First-principles data

Ag1 B1 Hg2 Se4 (space group I$\bar{4}$)
functional: r2SCAN
remark: without LO-TO splitting
top optical phonon: 531 cm⁻¹

Ba3 C4 La1 (space group I4/mmm)
functional: MACE-MPA-0 (machine-learned potential)
remark: doubtful: it relaxed to a cell whose proportions differ from the given one's by over 8%
elastic constant C44: 17.86 GPa
Poisson's ratio (Hill average): 0.317
longitudinal speed of sound in a polycrystal: 3.672 km/s
transverse speed of sound in a polycrystal: 1.902 km/s
elastic Debye temperature: 216.2 K

As2 Ge1 Sn1 (space group I$\bar{4}$2d)
functional: optB86b-vdW
density of states within about 0.2 eV of the Fermi level: 0.289 states/eV per atom

Mo1 Ta2 W3 (space group P4/mmm)
functional: r2SCAN+SOC
energy of formation: -0.10 eV per atom